First-principles data

formula & symmetry & system & method & remark & result \\
\hline
NiCuPtCo & No. 99 & fixed CoPtPdNi cell & DFT-PBE & - & net moment 0.62 μB per atom \\
ZnHg2Te3 & No. 5 & -0.5% [100] uniaxial strain & DFT-PBE & without LO-TO splitting & top optical phonon 184 cm⁻¹ \\
In2LaN3 & No. 164 & fixed LaSc2N3 cell & hybrid DFT (HSE06) & - & calculated smallest direct gap 1.451 eV \\
Na3PS2Se2 & Cc & P1 order & LAK & doubtful: it includes the strain energy of another functional's geometry & energy relative to the Fmm2 order 3.648 meV/atom \\
ScGe2SbTe5 & No. 156 & -2% equibiaxial strain in (0001) & rev-vdW-DF2 & - & energy relative to the unstrained cell 6.313 meV/atom; mean in-plane stress, positive in tension -1.750 GPa \\
ZrSnSe4 & - & sheet, +2% biaxial strain in its plane & RPBE & - & work function 5.84 eV \\
Zn2MgTe3 & No. 156 & - & HSE06@PBE & - & calculated band gap 2.24 eV \\
NbSbCl & No. 156 & - & PBE+D3(BJ) & - & energy of formation -0.55 eV per atom \\
AlInMgO4 & No. 160 & - & RPBE & - & mean electron mass 0.32 electron masses \\
Cd2MgGeO4 & No. 156 & - & DFT-PBE & - & volume 15.2 Å³ per atom \\
SnTi2BaO6 & No. 225 & - & SevenNet-l3i5 (machine-learned potential) & - & volume 12.7 Å³ per atom \\
anti-CdCl2-type cesium oxide & No. 166 & -1.5% equibiaxial strain in (0001) & revPBE+D3(BJ) & without LO-TO splitting & top optical phonon 300 cm⁻¹ \\
β-tin & No. 141 & +3% equibiaxial strain in (001) & DFT-PBE & - & strain normal to the (001) plane -1.843 % \\
Co3Ti3Si2Ge & No. 174 & +1% equibiaxial strain in (0001) & DFT-PBEsol & - & net moment 0.06 μB per atom \\
ReWO6 & No. 123 & - & DFT-PBE & doubtful: it includes the strain energy of another functional's geometry & energy of formation -1.89 eV per atom \\
Mo2HfZrSi4 & No. 25 & - & DFT (r2SCAN) & - & energy of formation -0.35 eV per atom \\